DFT results

At the HSE06 level, Mg3Te2Se (No. 71) shows a formation enthalpy of -1.09 eV/atom.
Experiment gives Ag2ZnSiS4 (monoclinic, Pc) a band gap of 3.28 eV (direct). According to vdW-DF2, stannite Ag2ZnSiS4 has a calculated minimum direct band gap of 0.900 eV.
According to optB86b-vdW, MnIn (No. 191) (-2% uniaxial strain along [11-20]) has a density of states within about 0.2 eV of the Fermi energy of 1.173 states/eV per atom, a spin polarisation of the electronic states near the Fermi level of -58.15 % and a maximum atom-resolved spin moment of 3.061 μ_B.
At the LDA level, In3AlAs2Sb2 (No. 156) shows an elastic stiffness c44 of 20.58 GPa, an isotropic Poisson ratio (VRH) of 0.302, an empirical-model Hv of 3.694 GPa, a longitudinal sound speed in the polycrystalline material of 3.984 km/s, a transverse acoustic velocity vT in polycrystalline form of 2.122 km/s and a Debye temperature from elastic constants of 229.2 K.